Simulation summary

Ca₂Zn₂SiAs (P6̄m2)
functional: DFT-PBEsol
compression modulus: 55 GPa

Al2BP3 (P3m1), at 1.5 GPa
functional: DFT-r2SCAN
calculated smallest valence-to-conduction band gap at the same k-point: 1.611 eV